DFT (PBE) run on (110) TiTaC2 surface [#123], d_slab = 6.6 Å finished: near-Fermi-level density of states (DOS, window half-width ≈ 0.2 eV) = 0.255 states/eV per atom
rSCAN run on (100) LiBaTeF surface [#129], d_slab = 6.7 Å finished: CBM depth below vacuum = 2.07 eV
r2SCAN meta-GGA run on La6In2CO [P4/mmm], Ba substituting for La (next to 2 C), 8.33% Ba finished: near-Fermi-level density of states (DOS, window half-width ≈ 0.4 eV) = 0.559 states/eV per atom
PET-MAD-S 1.6 (machine-learned potential) run on Sn2Zn2MgCaSe8 [#5] finished: mean atomic volume = 28.7 Å³ per atom
DFT (PBE) run on NaLaHf2O6 [Imm2] finished: electron effective mass = 0.83 m₀
DFT (PBE) run on GeSi3 [#143] finished: calculated widest gap in the density of states around EF = 0.421 eV, calculated E_LUMO − E_HOMO = 0.421 eV
r2SCAN+rVV10 run on (010) NiCoHfSi2 surface [#12], d_slab = 5.5 Å finished: near-Fermi-level density of states (DOS, window half-width ≈ 0.2 eV) = 0.831 states/eV per atom
DFT-LDA run on (100) Fe2SeTe surface [#59], d_slab = 5.8 Å finished: net magnetic moment μ = 0.76 μ_B/atom
r2SCAN meta-GGA run on Pt2Mo-type VNi2 [Immm], (100) surface, 5.0 Å film finished: near-Fermi-level density of states (DOS, window half-width ≈ 0.2 eV) = 1.309 states/eV per atom
DFT (PBEsol) run on Cr3HfN4 [#221], Zr(Cr), 1 out of 12 (remark: not the ground state) finished: spin polarization around the Fermi energy = 34.27 %, maximum atom-resolved spin moment = 2.312 μB
PBE0@PBE run on (001) orthorhombic Ta3N5 surface, d_slab = 15.5 Å finished: calculated band gap = 3.04 eV
DFT (PBEsol) run on (11-20) ZnGaInO4 surface [#160], d_slab = 6.6 Å finished: VBM depth below vacuum = 6.38 eV
WC run on GaB3Sb2P2 [Cmm2] (remark: doubtful: the k-mesh, or the interpolation on it, may be too coarse) finished: GH = 71.85 GPa, aggregate Young's modulus Y (VRH) = 175.9 GPa, Poisson's ratio (Voigt–Reuss–Hill average) = 0.224, hardness (Vickers, empirical estimate) = 10.85 GPa, polycrystalline P-wave velocity = 6.309 km s⁻¹, transverse elastic wave velocity in the polycrystal = 3.762 km s⁻¹
PBE+D3(BJ) run on Si2AsP [#8], two-dimensional structure, N = 2 layers finished: electron effective mass = 0.25 m₀
DFT (PBEsol) run on (100) Ga3AsSb2 surface [#119], d_slab = 8.5 Å finished: calculated band gap = 0.40 eV
DFT (PBEsol) run on cubic TiSrO3 [#221], P(O), 1 out of 24 finished: doped-site bond distance d_avg, averaged over the 2 nearest neighbours = 2.225 Å, per-atom volume change ΔV/V0 = 4.024 %
rev-vdW-DF2 run on (111) Ir3V surface [#221], d_slab = 6.6 Å finished: near-Fermi-level density of states (DOS, window half-width ≈ 0.2 eV) = 1.024 states/eV per atom
r2SCAN meta-GGA run on PbSiO3 [#221], F(O), 1 out of 24 (remark: doubtful: it includes the strain energy of another functional's geometry) finished: substitution energy E_sub = 1.34 eV
PET-OMat-S (machine-learned potential) run on (111) Ga3Ti surface [#221], d_slab = 9.1 Å finished: γ_surf = 0.56 J m-2
DFT (PBEsol) run on AlGaN2 [#156], neutral Ga(i), 36 atoms per supercell, pure elements as reference finished: defect formation energy = 9.00 eV
DFT (PBEsol) run on alpha-GeTe, Br(Te), 1 out of 16 finished: lattice constant a = 4.140 Å, c-axis length = 10.45 Å, doped-site bond distance d_avg, averaged over the 6 nearest neighbours = 3.028 Å, per-atom volume change ΔV/V0 = -0.582 %
PBE+D3(BJ) run on ZrHf2S2Se4 [#8] finished: calculated band gap = 0.38 eV
DFT-LDA run on Ge2BiSbTe4Se [#8] finished: E_f = -0.07 eV atom⁻¹
LDA (VWN) run on L12 Fe3Pt [Pm-3m] (remark: doubtful) finished: mean magnitude of the group velocity on the Fermi surface = 2.765 10⁵ m/s
DFT (PBE) run on Co2MnGe [#225], neutral V(Ge), 32 atoms per supercell, pure elements as reference finished: defect formation energy = 3.36 eV
DFT-LDA run on Ga2InP3 [#119], Pb(In), 1 out of 5 (remark: doubtful) finished: net spin magnetisation per cell = 0.015 μB, maximum atom-resolved spin moment = 0.002 μB
DFT (PBEsol) run on (010) Pb3GeSn2 surface [#44], d_slab = 7.0 Å finished: near-Fermi-level density of states (DOS, window half-width ≈ 0.2 eV) = 0.632 states/eV per atom
DFT-LDA run on AlRu3 [#225], neutral V(Al), 32-atom simulation cell finished: near-Fermi-level density of states (DOS, window half-width ≈ 0.4 eV) = 1.179 states/eV per atom
DFT (PBE) run on Ge3Si [#186] (remark: doubtful: the gap is so narrow that the bands may be crossed or inverted) finished: calculated minimum direct band gap = 0.113 eV
vdW-DF2 run on chalcopyrite InGaP2 [I-42d], (110) surface, 8.0 Å film finished: VBM depth below vacuum = 5.48 eV
DFT (PBEsol) run on ZnMg4O5, thin film exposing the (100) face, t_film ≈ 13 Å, surface ∥ parent {211}_cubic, outermost Mg → Sn finished: CBM depth below vacuum = 4.32 eV
HSE06@PBE run on MgCaAsBr [#25] finished: calculated widest gap in the density of states around EF = 1.675 eV, calculated E_LUMO − E_HOMO = 1.675 eV